DFT results

phenol adsorbed on Si(111), with one H on each top Si atom (coverage 0.87 per nm², intact) was studied in r²SCAN+rVV10, where its adsorbate net charge from Bader analysis equals 0.00 e and its vacuum level shift ΔE_vac due to adsorption equals 0.03 eV. Within r²SCAN+rVV10, Si2Cl6 adsorbed on Ge(100)-(2×1), with one H on each dimer atom (coverage 0.78 per nm², intact) is found to have an adsorbate net charge from Bader analysis of -0.06 e and a vacuum level shift ΔE_vac due to adsorption of 0.09 eV. Within r²SCAN+rVV10, H2 on the bare palladium (111) surface (coverage 0.95 per nm², intact) (remark: at best metastable, as a reacted form is lower in r2SCAN+rVV10) is found to have an adsorbate net charge from Bader analysis of 0.04 e and a ΔWF on adsorption of -0.20 eV. NH2 on O-precovered Pt(111) (quarter monolayer, fcc hollows, 2×2 periodicity) (coverage 0.94 per nm², intact) was studied in r²SCAN+rVV10, where its adsorbate net charge from Bader analysis equals -0.13 e, its ΔWF on adsorption equals -0.54 eV and its modulus of the adsorbate's Hirshfeld-projected spin magnetic moment equals 0.00 Bohr magnetons. OH adsorbed on the Rh(111) surface with 1.3 preadsorbed acetylacetonate ligands per nm² (1.57 nm² cell, acac: acetylacetonate) was studied in rev-vdW-DF2, where its q_ads (Bader) equals -0.41 e, its adsorption-induced work function shift Δφ equals 0.01 eV and its highest unscaled harmonic adsorbate frequency ω_max equals 3400 1/cm. HBr adsorbed on Al-terminated γ-TiAl(110) precovered with 7.3 Br per nm² (1.37 nm² cell) was studied in rev-vdW-DF2 (remark: the surface itself rearranges; an adsorbed state may be short-lived; the layer has a lower arrangement that the search missed; may include a further rebuilding of the surface), where its q_ads (Bader) equals -0.12 e, its adsorption-induced work function shift Δφ equals -0.22 eV and its highest unscaled harmonic adsorbate frequency ω_max equals 1506 1/cm. NH2 adsorbed on GaN(0001), with H on three in four of the top Ga atoms (coverage 0.95 per nm², intact) was studied in r²SCAN+rVV10 (remark: the slab has an unscreened polarization field; at best metastable, as a reacted form is lower in r2SCAN+rVV10), where its adsorbate net charge from Bader analysis equals -0.01 e, its vacuum level shift ΔE_vac due to adsorption equals -0.74 eV and its modulus of the adsorbate's Hirshfeld-projected spin magnetic moment equals 0.79 Bohr magnetons. Within rev-vdW-DF2, CH2C(CH2)N on the Al-terminated (100) surface of NiAl is found to have a q_ads (Bader) of -2.33 e, an adsorption-induced work function change at a coverage of one adsorbate per 1.0 nm² of -0.11 eV and a highest unscaled harmonic adsorbate frequency ω_max of 3049 1/cm. Within rev-vdW-DF2, atomic hydrogen adsorbed on the Al-terminated (110) surface of Al3Ta with 7.2 preadsorbed bromine atoms per nm² (1.4 nm² cell) (remark: the surface itself rearranges; the layer has a lower arrangement that the search missed; may include a further rebuilding of the surface) is found to have a q_ads (Bader) of -0.60 e, an adsorption-induced work function shift Δφ of -0.06 eV and a highest unscaled harmonic adsorbate frequency ω_max of 1610 1/cm. SiH4 adsorbed on Si-terminated CoSi2(111) precovered with 2.7 Me-amd per nm² (1.49 nm² cell, Me-amd: N,N'-dimethylacetamidinate) was studied in rev-vdW-DF2 (remark: the layer rearranges into a lower form than its reference; the layer has a lower arrangement that the search missed), where its q_ads (Bader) equals -0.04 e, its adsorption-induced work function shift Δφ equals 0.15 eV and its highest unscaled harmonic adsorbate frequency ω_max equals 2200 1/cm. Si2Cl6 adsorbed on Si-terminated PtSi(011) (axes b < a < c) precovered with 3.8 CH2CHCH2 per nm² (1.58 nm² cell) was studied in rev-vdW-DF2, where its q_ads (Bader) equals -0.02 e, its adsorption-induced work function shift Δφ equals 0.00 eV and its highest unscaled harmonic adsorbate frequency ω_max equals 590 1/cm. AlH3Cl on the Al-terminated (10-11) surface of Ni2Al3 was studied in rev-vdW-DF2, where its q_ads (Bader) equals -1.29 e, its adsorption-induced work function change at a coverage of one adsorbate per 1.21 nm² equals 0.70 eV and its highest unscaled harmonic adsorbate frequency ω_max equals 1524 1/cm. Within r²SCAN+rVV10, Si2Cl6 adsorbate on hydroxylated monoclinic HfO2(-111) with surface densities of 2.3 nm⁻² terminal OH, 2.3 nm⁻² bridging OH and 2.3 nm⁻² H2O (coverage 0.76 per nm², intact) (remark: at best metastable, as a reacted form is lower in r2SCAN+rVV10; a bond of the surface opens) is found to have an adsorbate net charge from Bader analysis of 0.05 e and a vacuum level shift ΔE_vac due to adsorption of 1.09 eV. Within r²SCAN+rVV10, SiH3(NMe2) adsorbed on AlN(10-10), with one NH2 on each top Al and one H on each top N (coverage 1.08 per nm², intact) is found to have an adsorbate net charge from Bader analysis of -0.01 e and a vacuum level shift ΔE_vac due to adsorption of -0.15 eV. MeOH adsorbed on GaAs(110), with one OH on each top Ga and one H on each top As (coverage 0.74 per nm², intact) was studied in r²SCAN+rVV10 (remark: the surface is metastable, as it has a lower form), where its adsorbate net charge from Bader analysis equals 0.00 e and its vacuum level shift ΔE_vac due to adsorption equals -0.07 eV. CH2CCH2* on Si-terminated NiSi2(111) precovered by CH3* at 5.2 nm⁻² (1.15 nm² cell) was studied in rev-vdW-DF2, where its q_ads (Bader) equals -1.73 e, its adsorption-induced work function shift Δφ equals -0.34 eV and its highest unscaled harmonic adsorbate frequency ω_max equals 3037 1/cm.